DFT results

We ran PBE0-D3(BJ)//ωB97X-D3(BJ) on the gas-phase dissociation MoO(acac)2 → MoO(acac) + acac (acac: acetylacetonato) (remark: not checked against measurements; a ground state's spin is unsure) and found that its dissociation energy at 0 K is 4.14 eV.
When the gas-phase dissociation MoCl3(OtBu) → MoCl3 + OtBu is calculated with ωB97M-V//ωB97X-D3(BJ) (remark: not checked against measurements), the dissociation energy at 0 K is 3.42 eV.
When the gas-phase dissociation Ti(MeCp)F3 → TiF3 + MeCp is calculated with B2GP-PLYP-D3(BJ)//ωB97X-D3(BJ) (remark: not checked against measurements), the dissociation energy at 0 K is 3.31 eV.
We ran CCSD(T)//ωB97X-D3(BJ) on the dissociation of gaseous Rh(CO)(NH3) into Rh(CO) and NH3 (remark: not checked against measurements) and found that its dissociation energy at 0 K is 1.43 eV.
We ran r²SCAN-D4//ωB97X-D3(BJ) on the vapor-phase elimination of atomic O from Rh(O)H2 to give RhH2 (remark: not checked against measurements) and found that its dissociation energy at 0 K is 3.89 eV.
When the vapor-phase elimination of atomic F from TeOF2 to give TeOF is calculated with r²SCAN-D4//ωB97X-D3(BJ) (remark: not checked against measurements), the dissociation energy at 0 K is 4.10 eV.
We ran ωB97M-V//ωB97X-D3(BJ) on the gas-phase dissociation Mn(OH)(CO)3 → Mn(OH)(CO)2 + CO (remark: not checked against measurements; a ground state's spin is unsure) and found that its dissociation energy at 0 K is 0.93 eV.
When the vapor-phase elimination of atomic Cl from SbCl2(SH) to give SbCl(SH) is calculated with ωB97M-V//ωB97X-D3(BJ) (remark: not checked against measurements), the dissociation energy at 0 K is 3.33 eV.
When the gas-phase dissociation PdBr → Pd + Br is calculated with r²SCAN-D4//ωB97X-D3(BJ) (remark: not checked against measurements; includes a large, rough spin-orbit shift), the dissociation energy at 0 K is 2.80 eV.
We ran r²SCAN-D4//ωB97X-D3(BJ) on the reaction GaS(g) → Ga(g) + S(g) (remark: not checked against measurements) and found that its dissociation energy at 0 K is 3.77 eV.
We ran CCSD(T)//ωB97X-D3(BJ) on the gas-phase dissociation MoMe(CO) → MoMe + CO (remark: not checked against measurements) and found that its dissociation energy at 0 K is 0.92 eV.
We ran r²SCAN-D4//ωB97X-D3(BJ) on the vapor-phase elimination of atomic I from GeFI2 to give GeFI (remark: not checked against measurements) and found that its dissociation energy at 0 K is 1.06 eV.
When the gas-phase dissociation AlMe(NMe3) → Al(NMe3) + CH3 is calculated with r²SCAN-D4//ωB97X-D3(BJ) (remark: not checked against measurements), the dissociation energy at 0 K is 2.71 eV.
When the gas-phase dissociation HNEt2 → NEt2 + H (parent molecule: diethylamine) is calculated with CCSD(T)//ωB97X-D3(BJ) (remark: not checked against measurements), the dissociation energy at 0 K is 3.97 eV.
When the dissociation of gaseous HfCl(OH)3 into HfCl(OH)2 and OH is calculated with B2GP-PLYP-D3(BJ)//ωB97X-D3(BJ) (remark: not checked against measurements), the dissociation energy at 0 K is 5.72 eV.
We ran r²SCAN-D4//ωB97X-D3(BJ) on the gas-phase dissociation MoCl4(OiPr) → MoCl3(OiPr) + Cl (remark: not checked against measurements) and found that its dissociation energy at 0 K is 2.63 eV.
When the gas-phase dissociation SiF2(OEt) → SiF(OEt) + F is calculated with r²SCAN-D4//ωB97X-D3(BJ) (remark: not checked against measurements), the dissociation energy at 0 K is 4.76 eV.
We ran ωB97M-V//ωB97X-D3(BJ) on the dissociation of gaseous Fe(CO)3(N2) into Fe(CO)3 and N2 (remark: not checked against measurements) and found that its dissociation energy at 0 K is 0.59 eV.
We ran B2GP-PLYP-D3(BJ)//ωB97X-D3(BJ) on the gas-phase dissociation Ta(NtBu)Br2 → Ta(NtBu)Br + Br (remark: not checked against measurements; a ground state's spin is unsure) and found that its dissociation energy at 0 K is 4.75 eV.
When the vapor-phase elimination of atomic F from Si2F6 to give SiF3SiF2 (parent molecule: hexafluorodisilane) is calculated with r²SCAN-D4//ωB97X-D3(BJ) (remark: not checked against measurements), the dissociation energy at 0 K is 6.68 eV.
We ran CCSD(T)//ωB97X-D3(BJ) on the vapor-phase elimination of atomic H from SnH(OH)3 to give Sn(OH)3 (remark: not checked against measurements) and found that its dissociation energy at 0 K is 3.10 eV.
When the gas-phase dissociation SnH2(vinyl) → SnH(vinyl) + H is calculated with B2GP-PLYP-D3(BJ)//ωB97X-D3(BJ) (remark: not checked against measurements), the dissociation energy at 0 K is 1.81 eV.
When the dissociation of gaseous NiI(NH2) into NiI and NH2 is calculated with PBE0-D3(BJ)//ωB97X-D3(BJ) (remark: not checked against measurements), the dissociation energy at 0 K is 2.90 eV.
When the gas-phase dissociation SeCl(NCO) → SeCl + NCO is calculated with CCSD(T)//ωB97X-D3(BJ) (remark: not checked against measurements), the dissociation energy at 0 K is 2.49 eV.
We ran B2GP-PLYP-D3(BJ)//ωB97X-D3(BJ) on the vapor-phase elimination of atomic F from NbF2 to give NbF (remark: not checked against measurements) and found that its dissociation energy at 0 K is 6.70 eV.
We ran r²SCAN-D4//ωB97X-D3(BJ) on the gas-phase dissociation CFClBr2 → CFClBr + Br (remark: not checked against measurements) and found that its dissociation energy at 0 K is 2.38 eV.
When the gas-phase dissociation c-C4H6F2 → C4H6F (SMILES F[C]1CCC1) + F (parent molecule: 1,1-difluorocyclobutane) is calculated with r²SCAN-D4//ωB97X-D3(BJ) (remark: not checked against measurements), the dissociation energy at 0 K is 5.07 eV.
When the gas-phase dissociation GaCl2(StBu) → GaCl(StBu) + Cl is calculated with ωB97M-V//ωB97X-D3(BJ) (remark: not checked against measurements), the dissociation energy at 0 K is 4.22 eV.
We ran ωB97M-V//ωB97X-D3(BJ) on the gas-phase dissociation SiMe2(NEtMe) → SiMe(NEtMe) + CH3 (remark: not checked against measurements) and found that its dissociation energy at 0 K is 1.95 eV.
We ran PBE0-D3(BJ)//ωB97X-D3(BJ) on the vapor-phase elimination of atomic O from MoO2Cl2 to give MoOCl2 (remark: not checked against measurements) and found that its dissociation energy at 0 K is 5.85 eV.
We ran PBE0-D3(BJ)//ωB97X-D3(BJ) on the gas-phase dissociation SiBr(NMe2) → SiBr + NMe2 (remark: not checked against measurements) and found that its dissociation energy at 0 K is 3.85 eV.
We ran ωB97M-V//ωB97X-D3(BJ) on scission of the bond to H in gaseous CH3CF=CH2 yielding CH3CFCH (parent molecule: 2-fluoropropene) (remark: not checked against measurements) and found that its dissociation energy at 0 K is 4.92 eV.